First-principles data

Task: estimate the RPBE result for Ru(ads) on the CsCl-type RuSi(111) surface (Si termination) (ideal cut, lowest-energy termination) (remark: not checked against measurements; this ideal face wouldn't be stable in equilibrium).
Answer: effective formation energy for the stoichiometric composition of the bulk at 300 °C, relative to that bulk 1.02 eV